Simulation summary

We ran DFT-HSE06 on a neutral vacancy on the In sublattice (V(In)) (site 3 of 4) in In4Ga2As3Sb3 (P1) (36-atom cell, from the pure elements) (remark: doubtful: it includes the strain energy of another functional's geometry) and found that its E_form is 3.74 eV. We ran r²SCAN+SOC on the (11-20) surface of IrPd5 (P-6m2) (8.2 Å film) (remark: doubtful: it includes the strain energy of another functional's geometry) and found that its surface energy is 1.87 J m-2. We ran DFT-HSE06 on a neutral Ta-on-Ru antisite (next to 2 Ta and 6 Ti) in Ti5TaRu6 (Immm) (24-atom cell, from the pure elements) (remark: doubtful: it includes the strain energy of another functional's geometry) and found that its E_form is 1.94 eV. We ran DFT-r2SCAN on the (010) facet of Ru3NiAl6 intermetallic (Amm2) (4.3 Å film) and found that its avg. NN distance rNN is 2.495 Å, its slab thickness between the outermost nuclei is 2.437 Å and its shortest nearest-neighbor distance is 2.445 Å.